formula; symmetry; functional; result
trigonal V4Zn2CN; P-3m1; r²SCAN; net magnetic moment μ 0.00 μB per atom
cubic Y2MnGa6; Fm-3m; r²SCAN; density of states at the Fermi level 0.25 per eV per atom
NaTl2GaBr4; P2/m; r2SCAN+rVV10; "avg. Bader charge (Na) 0.88 e; avg. Bader charge (Tl) 0.66 e; avg. Bader charge (Ga) 0.66 e; avg. Bader charge (Br) -0.72 e"
orthorhombic AgSeO4; Pnma; r²SCAN; formation enthalpy -0.48 eV/atom
orthorhombic BaPb2S3; Immm; r2SCAN shifted to the HSE06 gap with spin–orbit coupling; "RI (long-wavelength limit) 3.12; optical permittivity ε_opt 9.71; refractive index n (λ = 589 nm) 3.73; optical birefringence (λ → ∞) 0.265; 589 nm birefringence 0.444; direct absorption edge (α = 1 μm⁻¹) 1.55 eV"
Ta4MoAs4; I4/m; r²SCAN; "arsenic 4p occupation number per atom 3.5; normalized first moment of the occupied As 4p projected density of states about EF -3.93 eV"
monoclinic Er3NiSi3; C2/m; r²SCAN; "unscreened intraband plasma energy 2.41 eV; minimum unscreened plasma energy over polarizations 2.13 eV; ħω of the lowest plasmon 16.10 eV; fraction of incident sunlight absorbed by an opaque specimen 51 %; T_vis of a 10 nm film 30 %; width of the photon-energy range with hyperbolic dispersion 0.00 eV"
monoclinic Na3Sm2YS6; C2/m; r2SCAN shifted to the HSE06 gap; "refractive index at 589 nm normal to the ab plane 2.23; index of refraction along a at a wavelength of 589 nm 2.38; nb(589 nm) 2.38"
tetragonal AgCd2GaTe4; I-42m; HSE; "computed minimum vertical gap between the valence and conduction bands 1.40 eV; computed band gap with SOC 1.15 eV; computed direct band gap with SOC 1.15 eV"
cubic MgPtAgZn; F-43m; r²SCAN; "elastic constant C11 134 GPa; elastic constant C12 117 GPa; elastic constant C44 70.0 GPa"
rhombohedral Ag3Sc3TiS8; R-3m; r²SCAN; "electric field gradient (EFG) Vzz at titanium nuclei -0.25 ×10²¹ V/m²; Ti quadrupolar asymmetry parameter ηQ 0.00; absolute value of the nuclear quadrupole coupling constant of titanium 1.51 MHz; Ti NQR frequency ν_NQR (highest line) 0.324 MHz"
Cs2AgCeCl6; Fm-3m; r2SCAN+U; Ce magnetic moment 0.99 μ_B
trigonal Bi4As2Se3; P-3m1; r2SCAN+rVV10; me* 0.14 mₑ
BaSrSb4; Pm; r2SCAN+rVV10; "avg. Bader vol. (Ba) 28.3 Å³; avg. Bader vol. (Sr) 20.4 Å³; avg. Bader vol. (Sb) 38.2 Å³"
rhombohedral LiPuF6; R-3; HSE; computed minimum vertical gap between the valence and conduction bands 3.75 eV
CaPt4B; P6/mmm; r²SCAN; "optical reflectivity R at 450 nm 51 %; optical reflectivity R at 550 nm 57 %; optical reflectivity R at 633 nm 59 %; optical reflectivity R at 650 nm 59 %"